Calculated properties

Q: What does HSE12 give for the (100) facet of LaYSbO2 [I4mm] (thickness t = 3.9 Å) (remark: doubtful: it includes the strain energy of another functional's geometry)?
A: The γ_surf is 0.8 J/m2.

Task: estimate the r²SCAN+SOC result for the (10-10) facet of NbTi2C3 [P-3m1] (thickness t = 8.0 Å).
Answer: γ_surf 3.8 J/m2

Task: estimate the DFT (LDA) result for the (11-20) facet of BaBi2O6 [P-31m] (thickness t = 8.4 Å).
Answer: γ_surf 1.1 J/m2

Q: What does MEAM (force field) give for the (010) facet of Co3Cu4 [Imm2] (thickness t = 8.9 Å)?
A: The γ_surf is 1.6 J/m2.

Task: estimate the DFT (LDA) result for the (110) surface of RuRh2Co [P4/mmm] (5.6 Å film) (remark: doubtful: it includes the strain energy of another functional's geometry).
Answer: γ_surf 3.2 J/m2

Q: What does DFT-PBEsol give for the (11-20) surface of Cd3Hg2Se5 [R3m] (4.3 Å film)?
A: The γ_surf is 0.2 J/m2.

Q: What does DFT (LDA) give for the (11-20) surface of CsRbZn2P2 [P-3m1] (8.1 Å film) (remark: doubtful: it includes the strain energy of another functional's geometry)?
A: The γ_surf is 0.5 J/m2.

Q: What does HSEsol give for the (10-10) facet of Al3AsSb2 [P63mc] (thickness t = 11.0 Å) (remark: doubtful: it includes the strain energy of another functional's geometry)?
A: The γ_surf is 0.6 J/m2.

Task: estimate the HISS result for the (110) facet of MgFeRhPt [F-43m] (thickness t = 8.6 Å) (remark: doubtful: it includes the strain energy of another functional's geometry).
Answer: γ_surf 1.7 J/m2

Task: estimate the DFT-r2SCAN result for the (110) facet of ScTa4Fe5 [P4/mmm] (thickness t = 8.6 Å) (remark: doubtful).
Answer: γ_surf 2.5 J/m2

Q: What does PET-OMat-S (machine-learned potential) give for the (100) facet of Ga6PAs5 [C2] (thickness t = 6.0 Å)?
A: The γ_surf is 0.6 J/m2.

Q: What does HSEsol give for the (11-20) facet of calcium nitride [P-3m1] (thickness t = 5.8 Å) (remark: doubtful: it includes the strain energy of another functional's geometry)?
A: The γ_surf is 1.3 J/m2.

Q: What does DFT-r2SCAN give for the (11-20) surface of GaSiO3 [P-31m] (9.4 Å film)?
A: The γ_surf is 1.3 J/m2.

Task: estimate the HSE12+SOC result for the (100) surface of LaO2 [Immm] (11.1 Å film) (remark: doubtful: it includes the strain energy of another functional's geometry).
Answer: γ_surf 1.2 J/m2

Q: What does DFT (LDA) give for the (100) facet of SrAu2SnSe4 [I222] (thickness t = 10.2 Å) (remark: doubtful: it includes the strain energy of another functional's geometry)?
A: The γ_surf is 0.7 J/m2.

Q: What does DFT-PBEsol give for the (001) facet of Zr5Ni2 [C2/c] (thickness t = 9.3 Å)?
A: The γ_surf is 1.8 J/m2.

Q: What does DFT-r2SCAN give for the (010) facet of Pd2Au3Sn2 [C2/m] (thickness t = 5.2 Å) (remark: doubtful: it includes the strain energy of another functional's geometry)?
A: The γ_surf is 1.0 J/m2.

Task: estimate the DFT-PBEsol result for the (110) surface of TaW2Mo [Fm-3m] (9.0 Å film).
Answer: γ_surf 3.3 J/m2

Task: estimate the DFT-r2SCAN result for the (110) surface of CdF2 [P42/mnm] (10.8 Å film).
Answer: γ_surf 0.5 J/m2

Q: What does r²SCAN+SOC give for the (100) facet of La2Cu2Ga [Immm] (thickness t = 6.4 Å) (remark: doubtful: it includes the strain energy of another functional's geometry)?
A: The γ_surf is 1.0 J/m2.

Task: estimate the DFT-r2SCAN result for the (101) facet of La2Au2Al [P4/mbm] (thickness t = 10.8 Å).
Answer: γ_surf 1.0 J/m2

Q: What does DFT-PBEsol give for the (111) facet of Ta2Co6B [Fm-3m] (thickness t = 4.2 Å)?
A: The γ_surf is 2.8 J/m2.

Q: What does SevenNet-0 (machine-learned potential) give for the (001) facet of Sr2CaAu [Pnma] (thickness t = 10.7 Å)?
A: The γ_surf is 0.3 J/m2.

Q: What does DFT-PBEsol give for the (001) surface of Ti4Nb2Mo [P-1] (6.0 Å film)?
A: The γ_surf is 2.3 J/m2.